Calculated properties

According to BEEF-vdW, a Cd atom occupying a Zn lattice site (CdZn) (next to 4 Au and 4 Zn) in ZrAuZn2 (space group No. 216) (1 out of 16) (remark: doubtful: it includes the strain energy of another functional's geometry) has an energy of substitution of 0.19 eV.
At the HSE06 level, a Pd atom occupying a Cu lattice site (Pd_{Cu}) in V3Cu2 (space group No. 139) (1 out of 10) (remark: doubtful: it includes the strain energy of another functional's geometry) shows an energy of substitution of -0.95 eV.
According to PBEsol, an Al atom occupying a Mg lattice site (AlMg) in MgTaRuIr (space group No. 216) (1 out of 8) (remark: doubtful) has an energy of substitution of -0.81 eV.
At the PBEsol level, a Nb atom occupying a Hf lattice site (NbHf) in Hf2Ni9As (space group No. 123) (1 out of 8) shows an energy of substitution of 1.00 eV.
According to PBEsol, a Ga atom occupying a C lattice site (GaC) in CSiO4 (space group No. 4) (1 out of 4) has an energy of substitution of -1.12 eV.
According to HSE06, a S atom occupying a N lattice site (SN) in Ti3InN (space group No. 65) (1 out of 6) has an energy of substitution of 1.78 eV.
According to PBEsol, a Cl atom occupying a S lattice site (ClS) in a sheet of Ta2S (1 out of 8) has an energy of substitution of 0.80 eV.
At the HSE06 level, a Ti atom occupying a Sn lattice site (TiSn) (site 1 of 2) in Sn6AsTe3S2 (space group No. 12) (1 out of 18) (remark: doubtful: it includes the strain energy of another functional's geometry) shows an energy of substitution of -2.12 eV.
According to PBEsol, an Al atom occupying a Ga lattice site (AlGa) in CaPtPdGa2 (space group No. 119) (1 out of 10) has an energy of substitution of -0.09 eV.
At the SG4 level, a Cd atom occupying a Ga lattice site (CdGa) (site 1 of 2) in Ag2Ga3Al6 (space group No. 166) (1 out of 12) (remark: doubtful: it includes the strain energy of another functional's geometry) shows an energy of substitution of 0.42 eV.
According to rMS-RPBEl, a Hg atom occupying a Cd lattice site (HgCd) (next to 3 S and 1 Se) in Cd6S4SeTe (space group No. 146) (1 out of 12) has an energy of substitution of 0.98 eV.
At the HSE06 level, Sn substituting for Ti in TiPdTe4 (space group P-3m1) (1 in 4) (remark: doubtful: it includes the strain energy of another functional's geometry) shows an energy of substitution of 1.91 eV.
At the MACE-MPA-0 (machine-learned potential) level, Cd substituting for Y in YAlO3 (space group Pnma) (1 in 8) shows an energy of substitution of 7.09 eV.
At the HSE06 level, a Ga atom occupying a Rh lattice site (GaRh) in SrRhPF (space group No. 129) (1 out of 8) shows an energy of substitution of 1.64 eV.
According to GAM, a N atom occupying an O lattice site (NO) (site 3 of 4) in BaGa4O7 (space group No. 15) (1 out of 14) (remark: doubtful: it includes the strain energy of another functional's geometry) has an energy of substitution of 4.75 eV.
According to HSE06, O substituting for N in GaAlNP (space group P-4m2) (1 in 8) has an energy of substitution of -1.75 eV.
At the HSE06 level, Cr substituting for Al (4-fold site) in rhombohedral Al4C3 (space group R-3m) (1 in 36) shows an energy of substitution of 2.31 eV.
At the N12 level, a Sb atom occupying a Ge lattice site (SbGe) (site 1 of 3) in La2Pt3HfGe4 (space group No. 21) (1 out of 12) (remark: doubtful: it includes the strain energy of another functional's geometry) shows an energy of substitution of 0.54 eV.
According to SOGGA, a Be atom occupying a Ge lattice site (BeGe) in germanium disulfide (GeS2) (space group No. 122) (1 out of 10) (remark: doubtful: it includes the strain energy of another functional's geometry) has an energy of substitution of 1.59 eV.
At the MACE-MPA-0 (machine-learned potential) level, a Pd atom occupying a Cu lattice site (PdCu) (site 3 of 3) in Y4CoCu3 (space group No. 25) (1 out of 12) shows an energy of substitution of -1.38 eV.
According to r²SCAN, a Bi atom occupying a Ti lattice site (BiTi) (11-fold site) in Ti2Sn (space group No. 194) (1 out of 24) has an energy of substitution of 3.21 eV.
According to r²SCAN, a Sr atom occupying a K lattice site (SrK) in potassium hexafluoromanganate(IV) (K2MnF6) (space group No. 225) (1 out of 8) (remark: doubtful) has an energy of substitution of -2.55 eV.
According to r²SCAN, a Si atom occupying an As lattice site (SiAs) (site 1 of 4) in Hf3Ni4As4 (space group No. 1) (1 out of 12) has an energy of substitution of 0.44 eV.
At the r2SCAN+rVV10 level, a S atom occupying an O lattice site (SO) in barium iron niobate (Ba2FeNbO6) (space group No. 225) (1 out of 24) (remark: not the ground state) shows an energy of substitution of 3.87 eV.
At the optPBE-vdW level, a Ti atom occupying a Sc lattice site (TiSc) in YScCu2Ga2 (space group No. 164) (1 out of 6) (remark: doubtful: it includes the strain energy of another functional's geometry) shows an energy of substitution of 0.68 eV.
According to PET-OMat-S (machine-learned potential), Zn substituting for Hg in AgHg2AlTe4 (space group I-42m) (1 in 8) has an energy of substitution of -0.59 eV.
At the MS-B86bl level, a B atom occupying a Si lattice site (BSi) in Cu2ZnSiSe2Te2 (space group No. 5) (1 out of 4) (remark: doubtful: it includes the strain energy of another functional's geometry) shows an energy of substitution of 0.97 eV.
According to PBEsol, N substituting for O (site 6 of 6) in CaLaFeSnO6 (space group Pc) (1 in 24) (remark: not the ground state) has an energy of substitution of 3.77 eV.
At the r2SCAN+rVV10 level, a Ru atom occupying a Ge lattice site (RuGe) (6-fold site) in germanium nitride (Ge3N4) (space group No. 141) (1 out of 12) shows an energy of substitution of 1.54 eV.
According to MACE-MPA-0 (machine-learned potential), a Zr atom occupying a Tm lattice site (ZrTm) in C15 TmIr2 (1 out of 8) has an energy of substitution of 0.48 eV.
According to PBEsol, Sc substituting for Ca (site 3 of 3) in Ca5Ga2N4 (space group P21/c) (1 in 20) (remark: doubtful) has an energy of substitution of -1.48 eV.
At the HSE06 level, a Ge atom occupying a Ti lattice site (GeTi) in Sn2TiO4 (space group No. 135) (1 out of 4) (remark: doubtful: it includes the strain energy of another functional's geometry) shows an energy of substitution of 4.82 eV.